[at 0 K, r2SCAN] Ba2WO3F4 (space group Cc): largest clamped electro-optic coefficient = 8.42 pm/V, highest ratio of constant-strain n³r to relative permittivity along the field = 2.56 pm/V, clamped (n³r)_max = 49.0 pm/V
[at 0 K, r2SCAN] CsPbF3 (space group R3c): largest clamped electro-optic coefficient = 9.39 pm/V, clamped (n³r)_max = 43.5 pm/V, highest ratio of constant-strain n³r to relative permittivity along the field = 3.25 pm/V
[at 0 K, r2SCAN] Li2GeBr4 (space group Fmm2, No. 42): largest clamped electro-optic coefficient = 51.66 pm/V, largest n³r at constant strain = 612.4 pm/V, n³r^S/ε in the optimum orientation (ε ∥ applied field) = 27.25 pm/V
[at 0 K, r2SCAN] zinc titanium tin oxide Zn4TiSnO8 (space group Pmc21, No. 26): largest clamped electro-optic coefficient = 20.51 pm/V, clamped (n³r)_max = 201.5 pm/V, highest ratio of constant-strain n³r to relative permittivity along the field = 7.04 pm/V
[at 0 K, r2SCAN+rVV10] beta-Ag2HgI4: largest clamped electro-optic coefficient = 14.41 pm/V, largest n³r at constant strain = 172.8 pm/V, n³r^S/ε in the optimum orientation (ε ∥ applied field) = 19.43 pm/V
[at 0 K, r2SCAN] LiBeB2N3 (space group Cm, No. 8): largest clamped electro-optic coefficient = 5.52 pm/V, largest n³r at constant strain = 45.6 pm/V, n³r^S/ε in the optimum orientation (ε ∥ applied field) = 6.23 pm/V
[at 0 K, r2SCAN] NaNbSiO5 (space group Cc, No. 9): largest clamped electro-optic coefficient = 40.68 pm/V, clamped (n³r)_max = 331.7 pm/V, highest ratio of constant-strain n³r to relative permittivity along the field = 11.34 pm/V
[at 0 K, r2SCAN+rVV10] rubidium niobium arsenide Rb7NbAs4 (space group Pmn21, No. 31): largest clamped electro-optic coefficient = 4.34 pm/V, clamped (n³r)_max = 53.7 pm/V, highest ratio of constant-strain n³r to relative permittivity along the field = 4.99 pm/V
[at 0 K, the Pockels tensor] lanthanum scandium sulfide LaScS3 (space group Pnma, No. 62): largest clamped electro-optic coefficient = 0.00 pm/V, highest ratio of constant-strain n³r to relative permittivity along the field = 0.00 pm/V, clamped (n³r)_max = 0.0 pm/V
[at 0 K, r2SCAN] zinc telluride ZnTe: largest clamped electro-optic coefficient = 4.48 pm/V, largest n³r at constant strain = 98.6 pm/V, n³r^S/ε in the optimum orientation (ε ∥ applied field) = 9.36 pm/V
[at 0 K, r2SCAN] KLaGeS4 (space group P21, No. 4): largest clamped electro-optic coefficient = 2.27 pm/V, clamped (n³r)_max = 22.8 pm/V, highest ratio of constant-strain n³r to relative permittivity along the field = 1.78 pm/V
[at 0 K, r2SCAN] Pb3GeO5 (space group P21, No. 4): largest clamped electro-optic coefficient = 1.50 pm/V, highest ratio of constant-strain n³r to relative permittivity along the field = 0.89 pm/V, clamped (n³r)_max = 16.6 pm/V